Calculated properties

A slab cut parallel to the (001) plane of ScN (about 11 Å thick, with indium in place of the outermost scandium) was studied in DFT (PBEsol), where its CBM depth below vacuum equals 4.03 eV. Within DFT (PBEsol), the (110) surface of B1 KH (15.9 Å slab) is found to have a z_max − z_min of the slab's atomic positions of 13.72 Å and a separation of the closest pair of atoms of 2.677 Å. A two-dimensional crystal of ReSSe (R3m) (3L) was studied in DFT-LDA, where its DOS near EF (about ±0.2 eV) equals 0.685 states/eV per atom. Within r2SCAN meta-GGA, the (101) surface of LaMn2Si2 (I4/mmm) (7.4 Å film) is found to have a DOS near EF (about ±0.2 eV) of 0.538 states/eV per atom, a spin polarisation of the electronic states near the Fermi level of 9.23 % and a largest atomic spin magnetic moment of 3.202 μ_B. The (010) surface of Ge2Sb2Te5 (Cm) (6.0 Å film) was studied in PBE+rVV10L (remark: doubtful: it includes the strain energy of another functional's geometry), where its surface energy γ equals 0.24 J/m^2. Within AM05, the (010) surface of alumotantite (TaAlO4) (16.9 Å slab) is found to have a CBM depth below vacuum of 3.74 eV. A slab cut parallel to the (001) plane of GaCo2As (≈9-Å-thick layer with the outermost Co substituted by Pt, indices in the ordered crystal's lattice basis) was studied in SCAN (remark: doubtful), where its DOS near EF (about ±0.2 eV) equals 0.614 states/eV per atom. Within r2SCAN meta-GGA, the (100) surface of CoIrGeSi (P21) (13.9 Å slab) (remark: doubtful: it includes the strain energy of another functional's geometry) is found to have a surface energy γ of 1.69 J/m^2.